First-principles data

Rb2BaNb2O7 in C2/m
functional: r²SCAN
electron effective mass: 0.61 electron masses

α-N in Pa-3
functional: r²SCAN+rVV10
electron effective mass: 1.90 electron masses

monoclinic RbTlZrS3 in P21/m
functional: r²SCAN+rVV10
electron effective mass: 1.40 electron masses

cubic Sr2NiMoO6
functional: r²SCAN+U
electron effective mass: 2.70 electron masses

rhombohedral Pb2VBr6 in R-3
functional: r²SCAN+U+rVV10
electron effective mass: 0.48 electron masses

rhombohedral CsAg2InCl6 in R3
functional: r²SCAN+rVV10
electron effective mass: 0.43 electron masses

RbNa2Sn2Br7 in Imm2
functional: r²SCAN+rVV10
electron effective mass: 0.31 electron masses

monoclinic Na2CeTiCl8 in P2/m
functional: r²SCAN+U+rVV10
electron effective mass: 17.00 electron masses

BiNi2FeO6 in R3
functional: r²SCAN+U
electron effective mass: 0.38 electron masses

orthorhombic CdTe in Pbca
functional: r²SCAN+rVV10
electron effective mass: 0.13 electron masses
measured: CdTe (zincblende, F-43m): electron mass 0.11 m_e (300 K)

triclinic V3O4F2 in P-1
functional: r²SCAN+U
electron effective mass: 2.90 electron masses

orthorhombic C7H6Cl2OS in P212121
functional: r²SCAN+rVV10
electron effective mass: 3.00 electron masses

orthorhombic Rb2S5 in P212121
functional: r²SCAN+rVV10
electron effective mass: 1.90 electron masses

trigonal MnBr2 in P-3m1
functional: r²SCAN+U+rVV10
electron effective mass: 1.60 electron masses

rhombohedral Sr2InRh3O8 in R3m
functional: r²SCAN
electron effective mass: 1.30 electron masses

Na2SrPuSe4 in P2/m
functional: r²SCAN+rVV10
electron effective mass: 3.70 electron masses

monoclinic Li3TbY2Se6 in C2/m
functional: r²SCAN
electron effective mass: 0.46 electron masses

tetragonal Tl3Re2OCl10 in I4/mmm
functional: r²SCAN+rVV10
electron effective mass: 5.90 electron masses

monoclinic Tl2PbThSe4 in P2/m
functional: r²SCAN+rVV10
electron effective mass: 0.35 electron masses

orthorhombic NaCuCl2 in Pnma
functional: r²SCAN
electron effective mass: 0.58 electron masses

monoclinic C2H8ClNS in P21/c
functional: r²SCAN+rVV10
electron effective mass: 2.30 electron masses

rhombohedral Th4UO10 in R-3m
functional: r²SCAN+U
electron effective mass: 5.50 electron masses

orthorhombic Li4ICl3 in Pmn21
functional: r²SCAN
electron effective mass: 0.48 electron masses

monoclinic Na2Cu2PuS4 in C2/m
functional: r²SCAN
electron effective mass: 7.40 electron masses